Simulation summary

monoclinic MnFeB8 in No. 10, strained +0.75% in shear between [100] and [010] / DFT-PBE / magnetization M 0.05 μB/atom
BaSnRu2O6 in Imm2 / DFT-PBE / magnetization M 0.22 μB/atom
orthorhombic MgCo2O3 in No. 36 / DFT (r2SCAN) / magnetization M 1.00 μB/atom
tetragonal SrCo2As2 in No. 139, strained +4.5% in shear between [001] and [110] / DFT-PBE / magnetization M 0.18 μB/atom
rhombohedral NiPt in No. 166, strained +3% in shear between [0001] and [11-20] / DFT-PBEsol / magnetization M 0.50 μB/atom [measured: unstrained NiPt (disordered, Fm-3m): saturation moment per atom 0.25 μB (disordered, vibrating sample magnetometer)]
orthorhombic CoPd2Ni in No. 25 / DFT (LDA) / magnetization M 0.79 μB/atom
orthorhombic FeCoB in No. 46, (001) in-plane biaxial strain of -1.5% / DFT-PBEsol / magnetization M 0.94 μB/atom
hexagonal SbVSe4 in No. 194, (0001) in-plane biaxial strain of -3.6%, no out-of-plane cell relaxation / PBE+D3(BJ) / magnetization M 0.13 μB/atom